First-principles data

According to transition-state theory on r2SCAN+rVV10 (no better than guessing on published processes), the initial uptake of MoCl5 after the inhibitor pyridine (100 Pa; a full layer wherever it stays) on bare TiN(100) against amorphous SiO2 terminated by 4.1 OH per nm² (precursor at 10 Pa) (remark: this method missed its lab check on sticking probabilities; first steps on ideal surfaces, not a film's selectivity; one patch of a glass that a learned potential made; the slab has a lower form; this approach missed its lab check on selectivity; uptake on SiO2 may be too low; uptake on TiN(100) may be too high) has a log₁₀(r(TiN(100))/r(SiO2)), T = 250 °C of 1.0 and a log₁₀(r(TiN(100))/r(SiO2)), T = 400 °C of 1.8.